{"compound": "beta-silicon nitride", "system": "O interstitial paired with the O interstitial, net spin 1 μB at charge -1 and 0 μB at charge -2", "method": "DFT (r2SCAN)", "remark": "such barriers missed their lab check, and real ones can be far lower", "classical capture barrier from the configuration-coordinate curves (electron capture at charge -1) [eV]": 0.83}
{"compound": "amorphous Ga2O3", "system": "O atom (bonded to 3 Ga at 1.84 to 2.17 Å), defect-free, quenched sample 8", "method": "DFT (r2SCAN)", "remark": "such values missed their lab check; a learned potential made the glass", "quadrupole coupling C_Q of ¹⁷O [MHz]": 5.19, "field-gradient asymmetry η": 0.69}